Calculated properties

yttrium chromium fluoride (YCrF6) (Fm-3m) by DFT-LDA => atomic volume 16.2 A^3/atom
ordered ZnS0.25Se0.75 (P3m1) by DFT (PBEsol) => atomic volume 21.6 A^3/atom
MgZn7S8 (P3m1) by SevenNet-l3i5 (machine-learned potential) => atomic volume 20.6 A^3/atom
ZnIr2Sn2 intermetallic (P-3m1) by vdW-DF-cx => atomic volume 18.0 A^3/atom